Simulation summary

| compound | case | method | mean interatomic distance of the S-Ru bonds to the surface [angstrom] | mean fragment charge (Bader) for the largest adsorbed piece of a molecule [e] | Δμ per cell vs. the uninhibited surface (positive for positive end outward) [e Å] |
|---|---|---|---|---|---|
| Ru(0001), with a quarter layer of O in hcp hollows (2×2) | full inhibitor layer of butanethiol (bound by BuSH → C4H9S* + ½ H2), 1.76 nm² cell, 5.7 molecules per nm² | r²SCAN+rVV10 | 2.44 | -0.23 | 1.99 |